According to r2SCAN, Zr4BS3 [Cmmm, orthorhombic] has a volume of 17 Å³/atom. At the r2SCAN level, Ga2Ti2O7 [P21/c, monoclinic] shows an elastic constant (C44) of 27.3 GPa, an elastic constant (C55) of 33.1 GPa, an elastic constant (C66) of 20.5 GPa, an elastic constant (C15) of 28.9 GPa, an elastic constant (C25) of 32.7 GPa and an elastic constant (C35) of 26.2 GPa. According to r²SCAN+U+rVV10, RbK2TiCl6 [P1] has a net magnetic moment of 0.1 μB/atom. According to r2SCAN, Ca2MnRh2 [C2/c, monoclinic] has a plasma frequency of 2.48 eV, a rms Fermi velocity of 3.40 ×10⁵ m/s, a resistivity times mean free path of 30.4 ×10⁻¹⁶ Ω m², a lowest plasma frequency of 1.43 eV, a highest plasma frequency of 2.92 eV and a resistivity times mean free path along best axis of 23.5 ×10⁻¹⁶ Ω m². At the r²SCAN+rVV10 level, C8H9NO3 [P-1, triclinic] shows an electron mass (at 23° from [110]) of 3.1 m_e, an electron mass (at 16° from a) of 5.3 m_e and an electron mass (at 17° from the normal to the ab plane) of 10 m_e. According to HSE06, CaNb2F11 [Ibam, orthorhombic] has a sizes of the largest moments within atomic spheres (Nb) of 0.24 μB. At the HSE06 level, RbPdVS4 [I4/mcm, tetragonal] shows a computed band gap of 2.2 eV. At the HSE06 level, CsAuBr2 [R-3m, rhombohedral] shows a computed least direct gap of 5.02 eV, a computed band gap with spin-orbit coupling of 4.19 eV and a computed least direct gap with spin-orbit coupling of 4.73 eV. According to r2SCAN, BaAlSn3 [Cmcm, orthorhombic] (remark: metallic, and in good metals electrons carry most of the heat) has a bulk over shear modulus of 3.02, a longitudinal sound speed of 3.38 km/s, a transverse sound speed of 1.62 km/s, a mean sound speed of 1.82 km/s, a Debye temperature of 175 K and a minimum lattice thermal conductivity of 0.38 W/(m K). According to r²SCAN+U, CaCo3(CO3)4 [P1, triclinic] has an electrons per atom (filled shells, Co 3d) of 7.2, a band centre from the valence band top (filled shells, Co 3d) of -2.28 eV, an electrons per atom (filled shells, C 2p) of 1.4, a band centre from the valence band top (filled shells, C 2p) of -6.69 eV, an electrons per atom (filled shells, O 2p) of 4.9 and a band centre from the valence band top (filled shells, O 2p) of -3.85 eV. According to r2SCAN, La2Fe14B [P42/mnm, tetragonal] has a nearest neighbours (Fe–B) of 2.09 Å, a nearest neighbours (Fe–Fe) of 2.41 Å, a nearest neighbours (La–B) of 2.97 Å and a nearest neighbours (La–Fe) of 3.10 Å. At the r2SCAN level, BaCd2Ge2 [I4/mmm, tetragonal] shows a states at the Fermi level of 0.17 per eV per atom. According to r²SCAN+rVV10, C20H10Cl6O2 [P-1, triclinic] has a nearest neighbours (C–H) of 1.08 Å, a nearest neighbours (C–O) of 1.21 Å, a nearest neighbours (C–C) of 1.36 Å and a nearest neighbours (C–Cl) of 1.69 Å. According to r2SCAN, CaAlB3O7 [Cmme, orthorhombic] has an electrons per atom (filled shells, Al 3p) of 0.7, a band centre from the valence band top (filled shells, Al 3p) of -4.12 eV, an electrons per atom (filled shells, B 2p) of 1.1, a band centre from the valence band top (filled shells, B 2p) of -5.34 eV, an electrons per atom (filled shells, O 2p) of 5.0 and a band centre from the valence band top (filled shells, O 2p) of -3.03 eV. According to r2SCAN, K4SiO4 (potassium orthosilicate) [P21/c, monoclinic] has a mean Bader basin volume (K) of 20.0 Å³, a mean Bader basin volume (Si) of 3.0 Å³ and a mean Bader basin volume (O) of 18.5 Å³. According to r2SCAN, SrPtIn3 [I4mm, tetragonal] has a width of hyperbolic range of 0.00 eV and a mean interband ε2 from 800 to 2500 nm of 29.